ordered GeSe0.75S0.25 in P-1, no. 2, hydrogen at the selenium position (H_Se), ordered alloy, Wyckoff site 2i with 3 Ge neighbors at an average distance of 2.57 Å, chemical potentials of the pure elements by HSE06 (remark: not checked against measurements) → formation energy with Fermi level in mid gap 1.89 eV, most stable charge with Fermi level in mid gap -1 e, formation energy with Fermi level at valence band top (charge +1) 1.37 eV, formation energy with Fermi level at valence band top (charge -1) 2.62 eV
GaN, lithium–arsenic complex (Li_Ga–As_N), charge -2, atom: As with 1 Li at 2.26 Å and 3 Ga at 2.26 Å, part of the defect by PBEsol ΔSCF on r2SCAN geometries (remark: such values missed their lab check) → core-level As 3d binding-energy shift (relative to As on Ga's site at charge +2) -6.03 eV
wurtzite CdSe, space group P6₃mc (No. 186), doped with Cl at 1.39% of the Se sites (2.4×10^20 cm^-3), neutral dopant repeated periodically, cell clamped at the dopant-free r2SCAN+rVV10 lattice, SO coupling ignored by LAK on r2SCAN geometries (remark: not checked against measurements) → Fermi level above the conduction band edge (undoped host with as many electrons in jellium) 0.740 eV
CH3OH* → CH3* + OH* over Ru(10-15) precovered with 4-isopropyltoluene at 0.6 nm⁻², 1.69 nm² cell, cymene: p-cymene by r2SCAN+rVV10//rev-vdW-DF2 (remark: the same calculation in rev-vdW-DF2 missed its lab check on clean surfaces' barriers; the search may have missed a lower arrangement of the layer; the clean surface was searched harder than the layer; the clean surface's cell may differ in width) → energy of the transition state less that on the clean surface, both relative to the gas 0.53 eV
H/Si0.5Ge0.5(100)-(2×1) with 1 H on every dimer atom, reaction Si-H* + Si2Cl6 → Si-Si(SiCl3)Cl2* + HCl (ligand exchange on a hydrogen-ended surface; SiCl3 = trichlorosilyl), periodic surface cell, 1.22 nm² by r2SCAN+rVV10 (remark: one random arrangement of the alloy) → H-Cl distance at the transition state (a bond that the reaction forms) 1.89 Å, Si-Si distance at the transition state (a bond that the reaction forms) 2.73 Å, Si-H distance at the transition state (a bond that the reaction breaks) 1.73 Å, Si-Cl distance at the transition state (a bond that the reaction breaks) 2.92 Å, lower bound on the transition state's imaginary frequency 486 cm-1
monoclinic ZrO2, niobium–carbon complex (Nb_Zr–C_O), charge -2, spin 1/2, on the O site with 4 Zr at a mean 2.21 Å, about C1 symmetry, nucleus: Nb with 1 C at 2.02 Å and 6 O at 2.10 to 2.33 Å, part of the defect and with the most spin by HSE06 → net spin on the atom (in its Voronoi cell) 0.730 electrons, net s spin on the atom (in its PAW sphere) 0.004 electrons, net p spin on the atom (in its PAW sphere) 0.006 electrons, net d spin on the atom (in its PAW sphere) 0.709 electrons
the reaction NiCp2(g) + 25/2 O2(g) → Ni(s) + 10 CO2(g) + 5 H2O(g) by ωB97M-V with measured sublimation enthalpies (remark: this method missed its lab check) → reaction enthalpy at 298 K -55.57 eV
gas-phase dissociation W(CO)4(NMe3) → W(CO)3(NMe3) + CO by PBE0-D3(BJ)//ωB97X-D3(BJ) (remark: not checked against measurements) → bond dissociation energy at 0 K 1.93 eV
shorted KNbO3-based FeCAP (P4mm phase, (001) orientation) with Pt(001) electrodes, N = 16 cation planes, bottom termination NbO2, top termination KO, fcc Pt electrodes strained into registry with the film, abrupt monodomain model, P up obtained spontaneously from P down, counting from the bottom interface by r2SCAN+rVV10 (remark: not checked against measurements) → mean cation Bader charge in cation plane 1 2.65 e, mean cation Bader charge in cation plane 2 0.84 e, mean cation Bader charge in cation plane 3 2.84 e, mean cation Bader charge in cation plane 4 0.83 e, mean cation Bader charge in cation plane 5 2.84 e, mean cation Bader charge in cation plane 6 0.83 e
the reaction TaH3* → TaH2* + H* on N-terminated ε-TaN(10-11) by harmonic transition-state theory on RPBE//rev-vdW-DF2 → log10 of the forward rate constant in s⁻¹ (200 °C) 5.9, log10 of the forward rate constant in s⁻¹ (300 °C) 7.1, log10 of the forward rate constant in s⁻¹ (400 °C) 7.9, log10 of the backward rate constant in s⁻¹ (300 °C, per site at unit coverages) 6.4
reduced-density amorphous InGaZnO4 (ρ = 4.75 g cm⁻³), O atom (neighbours In at 2.06 Å (which has 5 O), In at 2.09 Å (5 O), In at 2.13 Å (6 O)), quenched structure 3 without defects, reorganized into a lower-energy form, spectrum broadened by 1 eV, energy scale aligned using the measured ZnO peak by r2SCAN with half a core hole (remark: not checked against measurements; a learned potential made the glass) → peak cross-section of the O K-edge absorption (1st of 2 peaks) 1.10 Mb, peak cross-section of the O K-edge absorption (2nd of 2 peaks) 0.78 Mb
initially bare InP(110), after adsorbing 10.9 I per nm², 1.47 nm² cell by r2SCAN+rVV10 (remark: a rebuilt layer, which a real surface needn't reach) → number of broken back bonds in the cell 16
pristine Al(111), C atom (bonded to 3 F and C; one of 2 alike) of intact adsorbed hexafluoroacetylacetone (enol), at a coverage of 0.91/nm² by RPBE ΔSCF on r2SCAN+rVV10 geometries (remark: not checked against measurements) → core-level C 1s binding-energy shift (relative to C bonded to 3 F and C in gaseous Hhfac, a mean over 2 such atoms, after adding the adsorbate-free surface's work function) -2.77 eV
TiB2 in P6/mmm, Sc migration by the vacancy mechanism, on Ti's site, paired with a vacancy of Ti, rich limits set by the pure elements or spontaneous vacancies, ignoring other compounds by r2SCAN (remark: this method missed its lab check; may not be converged with the cell's size; diffusion in real samples may be far faster) → activation energy of diffusion with equilibrium vacancies (Ti-rich) 11.35 eV, activation energy of diffusion with equilibrium vacancies (B-rich) 7.99 eV
OsAl in Pm-3m, no. 221, cobalt diffusion via vacancies, Al-site substitutional–vacancy pair, vacancy also on the Al site by r2SCAN (remark: not checked against measurements; in the lowest pair an atom of Os has filled the Al vacancy and left its own site empty) → solute-vacancy binding energy (positive if they attract) 0.13 eV
MgO(100) (clean surface), surface Mg atom (bonded to 5 O, and to F of the adsorbate; level with the adsorbate-free surface's top heavy atom; one of 2 alike) beside intact adsorbed BF3, at a coverage of 0.71/nm² by HSE06 ΔSCF on r2SCAN+rVV10 geometries (remark: its lab check passed, but had no case like this) → core-level Mg 2p3/2 binding-energy shift (relative to the substrate's own line) 0.87 eV